DFT results

HSE12 gives rock-salt SnTe (space group Fm-3m) (-2.4% uniaxial strain along [001], other dimensions held) a calculated electronic band gap of 0.20 eV. As measured, unstrained SnTe (Fm-3m) has a band gap of 0.3 eV (0 K).
hybrid DFT (HSE06) gives tetragonal Co5 Nb3 Ti2 (space group P4/mmm, #123) a calculated electronic band gap of 0.00 eV.